Simulation summary

When BaSrCa₂Bi₂O [I4mm] (in the BaSrCa₂Sb₂O lattice) is calculated with DFT-HSE06, the conduction-band effective mass is 0.19 m0.
When Cd₂Mg₃S₃Se₂ [Imm2] is calculated with DFT-r2SCAN, the conduction-band effective mass is 0.22 m0.
We ran DFT (LDA) on C2H7N3O2 [P-1] and found that its conduction-band effective mass is 2.98 m0.
We ran mBJ on Pb3WO6 [Fm-3m] and found that its conduction-band effective mass is 0.51 m0.
When C4H10F4GeS2 [P21/c] (at 6 GPa) is calculated with HSE06+D3(BJ), the conduction-band effective mass is 1.53 m0.
When ScSeF [P6₃mc] is calculated with DFT-PBEsol, the conduction-band effective mass is 1.52 m0.
When C₁₀H₈N₂ [P2₁/c] (under 1.5 GPa) is calculated with PBEsol+D3(BJ), the conduction-band effective mass is 5.05 m0.
We ran DFT-PBEsol on NaNbWO6 [P-421m] (+1% biaxial strain in the (001) plane, other dimensions held) (remark: doubtful) and found that its conduction-band effective mass is 0.85 m0.
We ran rMS-RPBEl on a freestanding sheet of Pb₂SeTe and found that its conduction-band effective mass is 0.15 m0.
We ran DFT-r2SCAN on Al₃GaN₃P [Cm] and found that its conduction-band effective mass is 0.25 m0.
We ran DFT-PBEsol on Ga₃Al₂As₅ [I4̄m2] (+3% uniaxial deformation along [100]) and found that its conduction-band effective mass is 0.06 m0.
We ran DFT-PBEsol on Li₂SnTe₃ [Cm] (Cm-ordered) (remark: doubtful: the gap is so narrow that the bands may be inverted) and found that its conduction-band effective mass is 0.24 m0.
We ran DFT-PBEsol on SiP₂O₇ [P6₃/m] (-2% biaxial strain parallel to (0001)) and found that its conduction-band effective mass is 0.54 m0.
We ran DFT-r2SCAN on Cs₂TiCl₄IBr [I4mm] (remark: doubtful) and found that its conduction-band effective mass is 2.73 m0.
We ran DFT-r2SCAN on In3Al3P2As4 [P3m1] (-0.75% biaxial strain in the (0001) plane) (remark: doubtful) and found that its conduction-band effective mass is 0.10 m0.
We ran DFT-r2SCAN on Y₄SiO₈ [C2/m] and found that its conduction-band effective mass is 0.57 m0.
We ran rVV10 on C₁₀H₂₂MgN₄O₁₆P₄ [P1̄] (under 4 GPa) (remark: doubtful) and found that its conduction-band effective mass is 6.17 m0.
When Mg₃Zn₂STe₄ [R3m] is calculated with DFT-HSE06, the conduction-band effective mass is 0.23 m0.
We ran rSCAN on Ge₆SnSi₃C₆ [Pm] ((001) plane strained biaxially by +2%, remaining dimensions unchanged) and found that its conduction-band effective mass is 0.28 m0.
We ran rev-vdW-DF2 on 3R-Lu₂CCl₂ (under 3 GPa) (remark: doubtful) and found that its conduction-band effective mass is 0.43 m0.
When Pb₂Mg₆Se₇S [Cm] is calculated with DFT-r2SCAN, the conduction-band effective mass is 0.31 m0.
We ran HSE06+D3 on YGaO3 [P4mm] (on the lattice of BiGaO3) and found that its conduction-band effective mass is 0.34 m0.
We ran SG4 on Cs₂AuP [Cmcm] and found that its conduction-band effective mass is 0.36 m0.
We ran DFT-r2SCAN on Tl₂SCl₄Br₂ [I4/mmm] (in the Cs₂SCl₄Br₂ lattice) and found that its conduction-band effective mass is 0.63 m0.